{"compound": "TaBi₂SbO₁₀", "space_group": "P4mm", "system": "at 3 GPa", "method": "PBEsol", "density of states within about 0.4 eV of the Fermi level [states/eV per atom]": 0.200}
{"compound": "titanium(III) phosphide", "space_group": "P6₃/mmc", "method": "r2SCAN", "density of states within about 0.4 eV of the Fermi level [states/eV per atom]": 0.647, "spin polarisation near the Fermi level [%]": 9.69, "largest spin moment on one atom [μB]": 0.359}
{"compound": "HfTiVN₃", "space_group": "P3m1", "method": "PBE", "density of states within about 0.4 eV of the Fermi level [states/eV per atom]": 0.530}
{"compound": "TaNbW2Se8", "space_group": "P-6m2", "method": "rev-vdW-DF2", "density of states within about 0.4 eV of the Fermi level [states/eV per atom]": 0.382}
{"compound": "LiCuTi₄S₈", "space_group": "F4̄3m", "method": "PBE", "remark": "doubtful", "density of states within about 0.4 eV of the Fermi level [states/eV per atom]": 0.491}
{"compound": "Zr₁₀AlIn₆Sn", "space_group": "P3̄1m", "method": "LDA", "density of states within about 0.4 eV of the Fermi level [states/eV per atom]": 0.998}
{"compound": "CsCl-type MgAu", "method": "PBEsol", "density of states within about 0.4 eV of the Fermi level [states/eV per atom]": 0.277, "highest zone-centre vibration of the computed cell [cm⁻¹]": 263.5}
{"compound": "Cu₄Zn₄AsP₃", "space_group": "P4̄3m", "system": "+1.5% biaxial strain in the (001) plane", "method": "PBEsol", "density of states within about 0.4 eV of the Fermi level [states/eV per atom]": 0.098}
{"compound": "MnFeNi2", "space_group": "Imm2", "system": "+1% biaxial strain in the (001) plane", "method": "PBEsol", "density of states within about 0.4 eV of the Fermi level [states/eV per atom]": 1.373, "largest spin moment on one atom [μB]": 2.310, "energy relative to the unstrained cell [meV/atom]": 1.923, "mean in-plane stress, positive in tension [GPa]": 2.735}
{"compound": "KW₂O₄", "space_group": "Fd3̄m", "system": "at 3 GPa", "method": "PBEsol", "density of states within about 0.4 eV of the Fermi level [states/eV per atom]": 1.085}
{"compound": "InAl₅N₅Sb", "space_group": "P3m1", "method": "LDA", "density of states within about 0.4 eV of the Fermi level [states/eV per atom]": 0.130}
{"compound": "Nd₂MnO₄", "space_group": "Fmmm", "method": "r2SCAN", "density of states within about 0.4 eV of the Fermi level [states/eV per atom]": 0.470, "largest spin moment on one atom [μB]": 3.134}
{"compound": "ordered Zr₀.₁₂₅Ti₀.₈₇₅Si", "space_group": "Amm2", "system": "-2.4% biaxial strain in the (100) plane", "method": "PBEsol", "density of states within about 0.4 eV of the Fermi level [states/eV per atom]": 0.593, "energy relative to the unstrained cell [meV/atom]": 10.77, "mean in-plane stress, positive in tension [GPa]": -4.772}
{"compound": "magnetite (Fe3O4)", "space_group": "Fd-3m", "system": "+2.4% biaxial strain in the (001) plane, other dimensions held", "method": "PBE", "remark": "not the ground state; doubtful", "density of states within about 0.4 eV of the Fermi level [states/eV per atom]": 0.873, "spin polarisation near the Fermi level [%]": -43.55}
{"compound": "LiCo6P4", "space_group": "P-6m2", "system": "-3% biaxial strain in the (11-20) plane", "method": "r2SCAN", "density of states within about 0.4 eV of the Fermi level [states/eV per atom]": 0.533}
{"compound": "Ca₅Si₃", "space_group": "I4/mcm", "method": "PBEsol", "remark": "doubtful", "density of states within about 0.4 eV of the Fermi level [states/eV per atom]": 0.427}